Simulation summary

crystal & space group & case & functional & remark & result & experimental value \\
\hline
Cd5Hg3S8 & P3m1 & -1% biaxial strain in the (0001) plane & HSE06 & - & calculated band gap 1.2 eV & - \\
NaO2F2 & C2/m & - & HSE06 & - & formation energy -0.8 eV/atom & - \\
YRhTe & F-43m & - & r2SCAN & - & volume 23 Å³/atom & - \\
Sn4S2SeTe & Cm & - & PBEsol & - & volume 26 Å³/atom & - \\
TiTa3Nb2C3 & P3m1 & - & HSE06 & doubtful: it includes the strain energy of another functional's geometry & formation energy -0.7 eV/atom & - \\
MgPtZnIn & F-43m & - & rSCAN & - & density of states within about 0.2 eV of the Fermi level 0.275 states/eV per atom; mean Fermi velocity 11.69 10⁵ m/s & - \\
MgZn2S3 & Cmc2_1 & - & r2SCAN & - & density 3.379 g/cm³; mean distance to the nearest neighbour 2.352 Å; lattice constant a 3.871 Å; lattice constant b 20.24 Å; lattice constant c 6.303 Å; mean distance from the S site to its 4 nearest neighbours 2.374 Å & - \\
MgCdZn2O4 & P-42m & - & BLYP & - & calculated smallest direct gap 0.983 eV & - \\
Ba3Cu2Cd2As4 & P-3m1 & - & r2SCAN & - & bulk modulus 54 GPa & - \\
TiCo2Sn & I4/mmm & - & r2SCAN+rVV10 & - & net magnetic moment 0.5 μB/atom & TiCo2Sn (L2_1 Heusler, Fm-3m): saturation moment per atom = 0.5 μB \\
TaTi5C4Si2 & P3m1 & - & HSE06 & doubtful: it includes the strain energy of another functional's geometry & formation energy -0.9 eV/atom & - \\
PbHg4S5 & Imm2 & - & r2SCAN & without LO-TO splitting & highest zone-center phonon frequency 267 cm-1 & - \\
ScPdSi & P-62m & - & LDA & - & density of states within about 0.2 eV of the Fermi level 0.576 states/eV per atom & - \\
NbNiCo4 & F-43m & using the NbIrCo4 cell parameters & PET-OMat-S (machine-learned potential) & - & lowest optical phonon at the zone centre (negative if imaginary) 80.73 cm⁻¹ & - \\
InPbSb2 & R-3m & - & HISS & - & volume 29 Å³/atom & - \\
BaGa3In & I4mm & - & LDA & without LO-TO splitting & highest zone-center phonon frequency 187 cm-1 & - \\
TaMoSi2As2 & P4mm & - & HSE06 & - & density of states within about 0.2 eV of the Fermi level 0.242 states/eV per atom & - \\
Sr4PoS3 & Pm-3m & - & HSE06 & - & calculated band gap 3.0 eV & - \\
CaB2GeO6 & R-3 & - & r2SCAN+rVV10 & - & volume 10 Å³/atom & - \\
InGa3P2As2 & R3m & - & PET-MAD-S 1.6 (machine-learned potential) & - & formation energy -0.4 eV/atom & - \\
Ca2Pd3Si & R-3m & +1% biaxial strain in the (11-20) plane & optPBE-vdW & - & volume 19 Å³/atom & - \\
SnSi2 & I-4m2 & - & PET-OMAD-S (machine-learned potential) & without LO-TO splitting & highest zone-center phonon frequency 435 cm-1 & - \\
MnFeInGa & Pmmm & -3% biaxial strain in the (010) plane, other dimensions held & r2SCAN & without LO-TO splitting & highest zone-center phonon frequency 253 cm-1 & - \\
Sc2VC2 & C2/c & - & PBEsol & without LO-TO splitting & highest zone-center phonon frequency 694 cm-1 & - \\